At the DFT-r2SCAN level, P substituting for Cu at the coincidence interface of Al-terminated θ-CuAl2(001) with Ti(0001) (one solute atom per 1.08 nm², matched at 3:15 surface cells, rotated by 15°, Ti strained by 0.1% and -3.6%) (remark: not checked against measurements; an idealized interface, with no sites tried inside the Ti; the partner has distorted; the host has moments that may be an artifact; the interface was relaxed in a higher electronic state; the conductor would break within itself first; the fracture surfaces are metastable) shows a free-surface segregation energy from a substitutional site in bulk CuAl2 (negative if bound) (solute on the CuAl2 fracture surface) of -1.30 eV.